compound	symmetry	system	method	remark	γ_surf [J/m²]
(100) AsRh surface	Pnma, no. 62	8.4-Å-thick slab	WC	doubtful: it includes the strain energy of another functional's geometry	1.88
(11-20) CoPd3 surface	R-3m, no. 166	8.1-Å-thick slab	r2SCAN meta-GGA	doubtful: it includes the strain energy of another functional's geometry	1.76
Mg4Ag3	I4/mmm	(100) surface, 5.0 Å film	HISS	doubtful: it includes the strain energy of another functional's geometry	1.01
(100) CN2NbTi2 surface	I4mm, no. 107	4.6-Å-thick slab	HSE06 hybrid DFT	doubtful: it includes the strain energy of another functional's geometry	3.19
Fe2Pd8Sb	C2/m	(110) surface, 7.6 Å film	HSE06 hybrid DFT	doubtful: it includes the strain energy of another functional's geometry	1.44
(010) As2W surface	Cmc2_1, no. 36	11.7-Å-thick slab	PET-OMat-S (machine-learned potential)	-	0.87
(110) MoSi6TaW surface	I4mm, no. 107	9.1-Å-thick slab	PET-MAD-S 1.6 (machine-learned potential)	-	2.25
Mg3PtPd	Cmcm	(110) surface, 8.8 Å film	HSE06 hybrid DFT	doubtful: it includes the strain energy of another functional's geometry	1.17
Co2NiAl	I-4m2	(100) surface, 9.1 Å film	DFT-LDA	-	2.77
(100) Br4Cs2I2Sn surface	I4/mmm, no. 139	4.0-Å-thick slab	DFT (PBEsol)	-	0.10
(10-10) PTe2Y3 surface	P-3m1, no. 164	14.3-Å-thick slab	DFT-LDA	doubtful: it includes the strain energy of another functional's geometry	1.27
(110) Se4V3 surface	C2/m, no. 12	16.0-Å-thick slab	DFT (PBEsol)	not the ground state	0.94
(001) Al2GaMg2 surface	P2/m, no. 10	13.8-Å-thick slab	DFT (PBEsol)	-	1.06
(010) Pb4SSe4Sn surface	C2/m, no. 12	4.3-Å-thick slab	revTPSS	doubtful: it includes the strain energy of another functional's geometry	0.23
Co4Zn	I4/m	(100) surface, 8.3 Å film	r2SCAN meta-GGA	-	2.24
VPd2NiGe2	P-4m2	(001) surface, 6.6 Å film	MACE-MPA-0 (machine-learned potential)	-	0.90
NiAs-type BaO	P63/mmc	(10-10) surface, 16.2 Å film	HSE06 hybrid DFT	-	0.62
Li2SrAg2P2	R-3m	(10-11) surface, 3.7 Å film	r2SCAN meta-GGA	-	1.05
(010) NbSi6TaW surface	Fmm2, no. 42	8.0-Å-thick slab	DFT (PBEsol)	-	2.31
(100) Ge3SiTiW surface	C2, no. 5	8.4-Å-thick slab	DFT (PBEsol)	-	1.55
(010) IrPdSi2 surface	Pmc2_1, no. 26	12.1-Å-thick slab	r2SCAN meta-GGA	-	1.97
(010) double perovskite IrLa2MgO6 surface	-	11.2-Å-thick slab	HSE06 hybrid DFT	doubtful: it includes the strain energy of another functional's geometry	1.39
La2BiTe	R-3m	(11-20) surface, 4.6 Å film	r2SCAN+D4	-	0.87
(010) K2O7W2 surface	P2_1/c, no. 14	20.6-Å-thick slab	DFT (PBEsol)	-	0.18
(10-10) Al3Ge2Sc3Zn surface	P-62m, no. 189	5.9-Å-thick slab	DFT (PBEsol)	-	1.33
(100) Cl5Cs2NbSe surface	I4mm, no. 107	14.6-Å-thick slab	DFT-LDA	doubtful: it includes the strain energy of another functional's geometry	0.12
(11-20) InScSe2 surface	R3m, no. 160	3.8-Å-thick slab	HSE06 hybrid DFT	-	0.33
(010) S2Sr surface	C2/c, no. 15	6.7-Å-thick slab	r2SCAN meta-GGA	-	0.81
TiTa2	I4/mmm	(110) surface, 9.3 Å film	r2SCAN meta-GGA	-	2.27
(100) LaO3V surface	Pnma, no. 62	8.2-Å-thick slab	DFT (PBEsol)	not the ground state	1.30
(110) MoNb2Ti surface	Fm-3m, no. 225	9.1-Å-thick slab	HISS	doubtful: it includes the strain energy of another functional's geometry	2.39
KNa2VSe4	I-42m	(100) surface, 11.2 Å film	LAK	doubtful: it includes the strain energy of another functional's geometry	0.27